Crystal & Space group & System & Method & Remark & Result \\
\hline
Ti₂Ru₃Ir₃Al₄ & Imm2, No. 44 & - & HSE06 & - & N(E) within ~0.4 eV of EF 0.176 states/eV per atom \\
Pd₈SnAs₂ & P-1, No. 2 & - & vdW-DF2 & - & N(E) within ~0.4 eV of EF 0.401 states/eV per atom \\
Ni3Ti-type TiPd₃ & - & - & optB88-vdW & - & N(E) within ~0.4 eV of EF 0.552 states/eV per atom \\
Co₂HfSi₂ & I4/mmm, No. 139 & Ca on the Hf site (CaHf), 1 in 5 & PBEsol & - & N(E) within ~0.4 eV of EF 0.546 states/eV per atom \\
CaCu2Zn3 & P6/mmm & neutral Zn-on-Cu antisite, 36-atom cell & HSE06 & - & N(E) within ~0.4 eV of EF 0.368 states/eV per atom \\
Y2BiTe & R-3m & neutral Te vacancy, 28-atom cell & HISS & - & N(E) within ~0.4 eV of EF 0.365 states/eV per atom \\
Hf₂NbC₃ & P-3m1, No. 164 & Ti on the Hf site (TiHf), 1 in 8 & r²SCAN+rVV10 & - & N(E) within ~0.4 eV of EF 0.237 states/eV per atom \\
Zn₄SiGe₃As₈ & C2, No. 5 & - & MGGAC & - & N(E) within ~0.4 eV of EF 0.047 states/eV per atom \\
Ca₃Rh₈In & R3m, No. 160 & Pt on the Rh site (PtRh) (site 2 of 4), 1 in 32 & r2SCAN & - & N(E) within ~0.4 eV of EF 0.915 states/eV per atom \\
Ca2Rh3Zn & R-3m & - & HSE06 & - & N(E) within ~0.4 eV of EF 0.427 states/eV per atom \\
TiTaCr₄ & F-43m, No. 216 & neutral Cr vacancy (VCr), 24-atom cell & LDA & - & N(E) within ~0.4 eV of EF 0.907 states/eV per atom \\
TiP-type zirconium monophosphide & - & Nb on the Zr site (NbZr), 1 in 16 & LDA & - & N(E) within ~0.4 eV of EF 0.319 states/eV per atom \\
SrCuBi & P-6m2, No. 187 & Sb on the Bi site (SbBi), 1 in 8 & optB88-vdW & - & N(E) within ~0.4 eV of EF 0.245 states/eV per atom \\
Fe₁₅Ni & Pm-3m, No. 221 & - & PBEsol & - & N(E) within ~0.4 eV of EF 0.999 states/eV per atom; electron spin polarization in an energy window around EF 13.80 %; maximum local spin moment 2.324 μB \\
AuCu₂SiS₄ & I-42m, No. 121 & - & AM05 & doubtful: the average over energy may be far from the value at the Fermi level itself, and can even change the other way & N(E) within ~0.4 eV of EF 0.503 states/eV per atom \\
Sc₅Se₄ & I4/m, No. 87 & neutral Sc vacancy (VSc) (5-fold site), 27-atom cell & r2SCAN & - & N(E) within ~0.4 eV of EF 0.795 states/eV per atom \\
Ta₃NbMoS₁₀ & Cm, No. 8 & P on the S site (PS) (site 7 of 10), 1 in 30 & r²SCAN+D3(BJ) & doubtful: the average over energy may be far from the value at the Fermi level itself, and can even change the other way & N(E) within ~0.4 eV of EF 0.519 states/eV per atom \\
epsilon-titanium monoxide & - & Nb on the Ti site (NbTi) (3-fold site), 1 in 18 & r²SCAN+SOC & doubtful: the average over energy may be far from the value at the Fermi level itself, and can even change the other way & N(E) within ~0.4 eV of EF 0.357 states/eV per atom \\
Sr2Pt3PdAl4 & P-4m2 & neutral Al vacancy (site 1 of 3), 30-atom cell & TASK & - & N(E) within ~0.4 eV of EF 0.391 states/eV per atom \\
ScZrTiAl & P4/nmm & neutral Zr-on-Al antisite, 32-atom cell & HISS & - & N(E) within ~0.4 eV of EF 0.726 states/eV per atom \\
Zr₅Pb₃Se & P6₃/mcm, No. 193 & P on the Se site (PSe), 1 in 4 & LDA & - & N(E) within ~0.4 eV of EF 0.541 states/eV per atom \\
Mg₁₄MnBi & P-6m2, No. 187 & - & PBEsol & - & N(E) within ~0.4 eV of EF 0.493 states/eV per atom; electron spin polarization in an energy window around EF -17.15 %; maximum local spin moment 3.744 μB \\
TiGaF6 & R-3 & Co substituting for Ti, 1 in 4 & TM & - & N(E) within ~0.4 eV of EF 0.153 states/eV per atom; electron spin polarization in an energy window around EF 97.24 %; total magnetic moment per cell 5 μB; maximum local spin moment 2.742 μB \\
Co₆AlGe & P4/mmm, No. 123 & neutral Co vacancy (VCo) (site 3 of 3), 32-atom cell & vdW-DF-C09 & - & N(E) within ~0.4 eV of EF 1.272 states/eV per atom; electron spin polarization in an energy window around EF -62.30 %; total magnetic moment per cell 28.03 μB; maximum local spin moment 1.632 μB \\
AuSnSb & P3m1, No. 156 & - & r2SCAN & - & N(E) within ~0.4 eV of EF 0.511 states/eV per atom \\
Sc3Ir2Ga3 & P31m & Lu substituting for Sc, 1 in 9 & PBEsol & - & N(E) within ~0.4 eV of EF 0.601 states/eV per atom \\
Yb₂CdS₄ & I4₁/amd, No. 141 & In on the Cd site (InCd), 1 in 4 & HSE06 & - & N(E) within ~0.4 eV of EF 0.558 states/eV per atom \\
K₂ZrTaO₆ & Fm-3m, No. 225 & Nb on the Zr site (NbZr), 1 in 4 & r2SCAN & - & N(E) within ~0.4 eV of EF 0.411 states/eV per atom \\
Co₃Ag₂Cu₃ & P3m1, No. 156 & - & r2SCAN & - & N(E) within ~0.4 eV of EF 0.534 states/eV per atom; electron spin polarization in an energy window around EF -48.23 %; maximum local spin moment 2.000 μB \\
AgCu₇ & Cmmm, No. 65 & neutral Cu vacancy (VCu) (site 3 of 3), 32-atom cell & r2SCAN & - & N(E) within ~0.4 eV of EF 0.287 states/eV per atom \\
Sr₂PtAl & R3m, No. 160 & neutral Al vacancy (VAl), 28-atom cell & HSE06 & - & N(E) within ~0.4 eV of EF 0.618 states/eV per atom \\
Sr₂CaPd₃Sb₄ & C222, No. 21 & - & r²SCAN-L & - & N(E) within ~0.4 eV of EF 0.434 states/eV per atom \\